intermetallic Ta4Mo3 (P6/mmm) was studied in DFT-HSE06, where its density of states within about 0.4 eV of the Fermi level equals 0.627 states/eV per atom, its shear modulus (Hill average) equals 71.64 GPa, its Young's modulus (Hill average) equals 194.8 GPa, its elastic constant C11 equals 374.6 GPa, its elastic constant C12 equals 208.7 GPa and its elastic constant C13 equals 140.5 GPa.